First-principles data

Ga8SbAs7 (F-43m), O replacing As, 24g site at (0.0, 0.25, 0.25) by r2SCAN with HSE06 band edges → free-to-bound emission linewidth at 300 K (hole capture in charge state 0) 0.19 eV